Calculated properties

wurtzite GaN in P6_3mc, Fe(Ga) defect, charge 0, spin 5/2, about C3v symmetry, nucleus: Ga with 4 N at 1.95 to 1.96 Å, 5.18 Å from the atom with the most spin | HSE06 hybrid DFT (remark: the isotropic part lacks core polarization) | isotropic hf interaction constant a of ⁶⁹Ga -0.75 MHz | Ga-69 dipolar hyperfine constant A_dip (A∥ = A_iso + 2A_dip) 0.11 MHz